First-principles data

We ran PBE0-D3(BJ) on the gas-phase reaction Sn(OiPr)4 → Sn(OiPr)3 + OiPr and found that its Sn-O bond length to the leaving ligand in the reactant is 1.952 Å, its sum of Wiberg-Mayer bond orders to the leaving ligand is 0.73, its relaxed bond force constant k_relaxed for the bond that dissociates is 317 N/m, its total Bader charge of the departing ligand in the reactant complex is -0.61 e and its electronic dissociation energy with fragments kept at their geometries in the reactant is 333 kJ/mol.